First-principles data

Cu₂O(111) [Pn-3m] grown on Ag₂SO₄(001) [Fddd] was studied in r2SCAN+rVV10 with HSE06 band edges, where its valence band offset E_v(Cu₂O) − E_v(Ag₂SO₄) equals 1.67 eV and its conduction band offset E_c(Cu₂O) − E_c(Ag₂SO₄) equals 0.464 eV.